Ra2Pt2I (P63/mmc) / r2SCAN+rVV10 / E_form -1.16 eV per atom